Calculated properties

the gas-phase protolysis HfF4 + CH3CH(CH3)OH → Hf(CH3CH(CH3)O)F3 + HF / ωB97M-V//ωB97X-D3(BJ) (remark: this method missed its lab check on activation energies; the saddle lies below the separated products) / ΔH‡ (298 K, singlet path, vs. separated reactants): -15.1 kJ mol⁻¹
fluorinated (-111) facet of m-HfO2 carrying 18.3 F per square nanometre, reaction Hf* + 4 F* + 3 Ga(NMe2)3(g) → Hf vacancy + HfF(NMe2)3(g) + 3 GaF(NMe2)2(g) at a top Hf atom (originally bonded to 6 F; already out on the surface, 6.3 Å from its lattice site), in a rebuilt form of the surface, 1.31 nm² cell / r2SCAN+rVV10 (remark: this method missed its lab check on which materials etch; the last uptake includes an O atom's return to its site; the surface has many rebuilt forms, and lower ones may exist; the surface is metastable, as it has a lower form) / overall reaction energy per removed atom: 3.84 eV
gas-phase ligand exchange MoH2Cp2 + Al(N(CH3)2)3 → MoH(N(CH3)2)Cp2 + AlH(N(CH3)2)2 / ωB97M-V//ωB97X-D3(BJ) (remark: not checked against measurements; the saddle lies below the separated products) / ΔH‡ (298 K, singlet path, vs. separated reactants): 100.2 kJ mol⁻¹
aqueous-phase ligand substitution step [Hf(C2H5NO2)(OH)2(H2O)3]²⁺ + C2H5NO2 ⇄ [Hf(C2H4NO2)(C2H5NO2)(OH)(H2O)3]²⁺ + H2O, ligand, in any protonation state: glycinate / ωB97M-V/C-PCM//B3LYP-D4 with no outer waters (remark: not checked against measurements, and ωB97M-V/SMD's mean absolute error on binding constants is 9.3 log units) / base-10 logarithm of the equilibrium constant at 25 °C: 5.6